First-principles data

When BaCu2S2 (space group I41/amd) (-3% biaxial strain in the (001) plane) is calculated with DFT (r2SCAN), the out-of-plane strain ε⊥ for the (001) orientation is 1.888 %.
When Ga2AlPN2 (space group Imm2) is calculated with DFT (PBEsol), the lowest Γ-point phonon frequency excluding acoustic modes (imaginary reported as negative) is 128.1 cm^-1.